Computed values

We ran r2SCAN on nitrogen at the coincidence-site-lattice interface between iridium (111) and nitrogen-terminated TiN(111) (preferred interstitial site, one solute in every 1.02 nm², 16:13 surface cells coincident, 13.9° twist, TiN lattice strained by 0.8% and 0.8%) (remark: not checked against measurements; an idealized interface, with no sites tried inside the TiN) and found that its segregation energy relative to an interstitial site in bulk Ir (negative = favorable segregation) is -1.59 eV. We ran RPBE on boron at the [1$\bar{1}$0] tilt Σ11 (113) symmetric coincidence-site-lattice grain boundary in FCC Ir (Γ = 1/0.86 atoms/nm²) (remark: the same calculation in r2SCAN missed its lab check) and found that its segregation energy at the most stable site, relative to an interstitial site in bulk Ir (negative = favorable segregation) is -1.04 eV. We ran r2SCAN on B at the coherent Ir(111)/Ru(0001) interface (on the Ir site 1.9 Å from the interface, 1 solute atom per 0.77 nm², 1:1 surface cell match, 0° rotation, Ru strained by 0.5% and 0.5%) (remark: not checked against measurements; an idealized interface, with no sites tried inside the Ru; the solute relaxes over 1 Å off that site) and found that its segregation energy relative to an interstitial site in bulk Ir (negative = favorable segregation) is 0.97 eV. When C segregated to the coincidence interface between Ir(111) and N-terminated wurtzite AlN(000$\bar{1}$) (substituting on the most open Ir site, one solute atom per 0.77 nm², matched at 4:3 surface cells, rotated by 30°, AlN strained by 1% and 1%) is calculated with r2SCAN (remark: not checked against measurements; an idealized interface, with no sites tried inside the AlN; the solute relaxes over 1 Å off that site), the segregation energy relative to an interstitial site in bulk Ir (negative = favorable segregation) is -0.82 eV. We ran r2SCAN on B at the coincidence interface of Ir(111) with Ta-terminated WC-type TaN(0001) (most stable interstitial site, one solute atom per 1.02 nm², matched at 16:13 surface cells, rotated by 13.9°, TaN strained by 2.7% and 2.7%) (remark: not checked against measurements; an idealized interface, with no sites tried inside the TaN) and found that its segregation energy relative to an interstitial site in bulk Ir (negative = favorable segregation) is -1.01 eV.